First-principles data

With r2SCAN+rVV10 and r2SCAN, we obtain for Sr2ZnSbAs [Cmc21] an elastic tensor component C11 of 110 GPa, an elastic tensor component C12 of 28.8 GPa, an elastic tensor component C13 of 17.8 GPa, an elastic tensor component C22 of 71.8 GPa, an elastic tensor component C23 of 18.5 GPa and an elastic tensor component C33 of 63.1 GPa.